- ZrTaN (space group P4/nmm), (001) surface: r²SCAN work function Φ 2.88 eV